{"formula": "reaction TiCp(NH)Cl3* → TiCpCl3* + NH* on N/Ti-terminated TiN(100)", "xc": "harmonic transition-state theory on RPBE//rev-vdW-DF2", "log10(k_f/s⁻¹) at 200 °C": -3.6, "log10(k_f/s⁻¹) at 300 °C": -0.4, "log10(k_f/s⁻¹) at 400 °C": 1.8, "log10 of the reverse reaction rate per site in s⁻¹ at unit coverages and 300 °C": 6.4}
{"formula": "amorphous HfO2 film surface with an areal OH density of 6.7/nm²", "case": "reaction O-[C3H9Si]* + HfCp(NMe2)3 → O-Hf(C5H5)(NMe2)2* + [C3H9Si]NMe2 (HfCp(NMe2)3 = (cyclopentadienyl)tris(dimethylamido)hafnium) at a full inhibitor layer of (dimethylamino)trimethylsilane (bound by SiMe3(NMe2) + H* → SiC3H9* + C2H7N; 2.5 per nm²), slab cell with a surface area of 1.19 nm²", "xc": "rev-vdW-DF2//r2SCAN+rVV10", "remark": "not checked against measurements; one patch of a glass that a learned potential made; other bonds change too", "energy change of reaction from isolated reactants to adsorbed products [eV]": 0.61}
{"formula": "P21/c HfO2 with 6.25% of the cations replaced by Sc, charge-balanced by O vacancies at 1.56% site concentration", "case": "epitaxially strained to the (111) plane of the polar phase at 0% biaxial strain, in its own lowest-energy orientation, single Hf30Sc2O63 SQS", "xc": "DFT (PBEsol)", "remark": "not checked against measurements; the monoclinic phase is strongly distorted", "ε_r^S (static, mean)": 24.4, "clamped static ε_⊥, with the long axis at approx. 55° and the twofold axis at approx. 55° to the film normal and the normal within its acute angle": 21.5, "ε_∞ (mean)": 4.91, "smallest principal value of ε_r^S (static)": 16.3, "intermediate principal clamped static permittivity ε^S": 22.6, "largest principal static ε_r at constant strain": 34.2}
{"formula": "amorphous InGaZnO4 of low density (5.53 g/cm³)", "case": "Zn atom (bonded to 4 O; 2.80 Å from the defect) at an O vacancy (charge 0; the missing O was bonded to 1 In, 1 Ga and 1 Zn; nearest metals Zn at 1.4 Å, Ga at 1.7 Å, In at 1.9 Å, Zn at 2.8 Å and Zn at 3.4 Å)", "xc": "r2SCAN meta-GGA", "remark": "such values missed their lab check; a learned potential made the glass", "⁶⁷Zn quadrupolar coupling constant C_Q [MHz]": -24.7, "asymmetry η_Q of the quadrupole coupling tensor": 0.84}
{"formula": "IrAl", "sg": "Pm-3m", "case": "N migration by the interstitial mechanism, under 1 bar of N2, as if the solution stayed dilute and no compound formed", "xc": "PBEsol + harmonic transition-state theory on rescaled r2SCAN geometries and vibrations", "remark": "not checked against measurements; the real crystal is probably full of vacancies, unlike this ideal one", "log₁₀[Φ/(atoms m⁻¹ s⁻¹)] at 100 °C": -29.3, "log₁₀[Φ/(atoms m⁻¹ s⁻¹)] at 400 °C": -8.0, "log₁₀[Φ/(atoms m⁻¹ s⁻¹)] at 800 °C": 1.9}
{"formula": "oxidation of the Ga–P bond in the GaP cluster model Ga(OH)2(H2O)-PH2 by H2O2 in aqueous solution", "case": "microsolvated by 3 additional H2O, c(etchant) = 1 mol/L, oxidation in multiple steps", "xc": "ωB97M-V/C-PCM//B3LYP-D4", "remark": "this method missed its lab check; the change with temperature is unreliable; probably too high, as this functional overestimates saddles with a long O-O bond; the metal has fewer neighbors than in many solids, so may react far more easily than its film; the metal may hold too few waters; ωB97M-V's barriers on metals are below measured ones", "log10 of the pseudo-first-order Eyring rate constant per bond in s⁻¹ at 80 °C and 1 mol/L etchant": -5.2}
{"formula": "bixbyite indium sesquioxide", "case": "C_In, 1×10²⁰ cm⁻³ of C_In defects with charge +1, C2 host site, C relaxed into an interstitial-vacancy-like configuration, phonon scattering by free carriers ignored", "xc": "r2SCAN + T-matrix and Boltzmann transport", "remark": "this method missed its lab check on dopants that give free carriers; the defect's scattering is probably a little low; rough, as an atom is too loosely held to be harmonic", "κ_ph at T = 200 K [W/m·K]": 12.9, "κ_ph at T = 400 K [W/m·K]": 7.13, "κ_ph at T = 600 K [W/m·K]": 5.18}
{"formula": "anatase TiO2", "sg": "I41/amd", "case": "interstitial Si, in the lowest form on its migration path", "xc": "r2SCAN meta-GGA", "remark": "not checked against measurements", "lowest principal value of the force dipole tensor at defect charge q = +4, Fermi level at the top of the valence band (positive when it dilates the crystal) [eV]": 15.5, "intermediate principal double-force moment of the defect (elastic dipole, positive = expansive), charge +4, Fermi level at the top of the valence band [eV]": 18.9, "largest eigenvalue of the defect force-dipole tensor at charge +4, with the Fermi level at the valence band edge (positive when the defect expands the lattice) [eV]": 19.5}